With r2SCAN+rVV10, we obtain for the reaction Si-O + H2O → Si-OH + H-O of one molecule with one Si-O bond in fluorosilicate glass (SiOF) with 7 atomic percent fluorine (model composition Si36F8O68) (at one typical 1.62 Å bond of the attacked SiO4 unit, leaving O shared by 2 Si with a bond angle of 135°, molecule adjacent prior to reaction) (remark: the glass is a bond-switching model) a Bader effective charge of the Si being attacked of 3.27 e, a Bader effective charge of the departing O atom of -1.63 e, a Bader charge on the O atom of the molecule of -1.25 e and a Bader effective charge of the H atom that undergoes transfer of 0.62 e.
Calculations on an O atom (bonded to C and Hf; one of 4 alike) of gaseous tetraethoxohafnium (Hf(OEt)4) (free gas-phase molecule) with RPBE ΔSCF on r2SCAN+rVV10 geometries (remark: its lab check passed, but lacked some of these elements) yield an O 1s XPS binding energy on the vacuum scale with single-line experimental calibration of 536.44 eV and an O 1s XPS peak shift in binding energy, referenced to O with 2 bonded H neighbours in H2O vapour of -3.46 eV.
With HSE06 on r2SCAN geometries, we obtain for a Zn atom (bonded to 5 O; to 4 O without the defect; 3.33 Å from the defect) at an O vacancy (charge 0; the missing O was bonded to 3 Ga; nearest metals Ga at 1.4 Å, Ga at 1.6 Å, Ga at 3.3 Å, Zn at 3.3 Å and Zn at 3.3 Å) in non-crystalline In–Ga–Zn oxide with [In]:[Ga]:[Zn] = 1:3:2 (remark: such values missed their lab check; a learned potential made the glass) a ⁶⁷Zn quadrupole coupling C_Q (eQV_zz/h) of 28.1 MHz.
Calculations on the WO + OH⁺ product channel in the gas-phase dissociation of WO(OH)⁺ with ωB97M-V//ωB97X-D3(BJ) (remark: not checked against measurements; a ground state's spin is unsure) yield a ΔE_diss(0 K) of 9.66 eV.